YNi3Zn2 [P6/mmm], on the lattice of YNi3Cu2
functional: HISS
computed bandgap energy: 0.00 eV

cubic SnBa2SbO6 [No. 225]
functional: OFR2
computed bandgap energy: 0.00 eV

cubic Mo3HfN4 [No. 221]
functional: SOGGA
computed bandgap energy: 0.00 eV

monoclinic Ge2TeSe4S2 [No. 5]
functional: HSE
remark: doubtful
computed bandgap energy: 0.58 eV

monoclinic SnGeSeTe [No. 11]
functional: HSE
remark: doubtful: the step to a band edge, which was taken from another method's bands, may not hold here
computed bandgap energy: 0.79 eV

orthorhombic PbSnGe4 [No. 44]
functional: r²SCAN
computed bandgap energy: 0.00 eV

tetragonal Zn2MgSe3 [No. 119], biaxial ε_∥ = -3%, (001) plane
functional: GGA-PBEsol
computed bandgap energy: 1.57 eV

cubic AlBa2SbO6 [No. 225]
functional: HISS+SOC
computed bandgap energy: 4.79 eV

tetragonal Ni2RuGe3 [No. 123]
functional: HISS
computed bandgap energy: 0.00 eV

tetragonal B5N4P [No. 82]
functional: GLLB-SC
computed bandgap energy: 4.68 eV

tetragonal AgLiB2Te4 [No. 82]
functional: vdW-DF3-opt1
computed bandgap energy: 1.50 eV

orthorhombic In2Ba [No. 74], biaxial ε_∥ = -1.5%, (001) plane
functional: HSE
computed bandgap energy: 0.00 eV

tetragonal Sn2Pt2La [No. 139]
functional: HSE
computed bandgap energy: 0.00 eV

monoclinic SnCu2Y2 [No. 10]
functional: HSE
computed bandgap energy: 0.00 eV

Au2CuAgIn8 [I4/mmm]
functional: HSE
computed bandgap energy: 0.00 eV

InGe2 [C2/m]
functional: r²SCAN
computed bandgap energy: 0.00 eV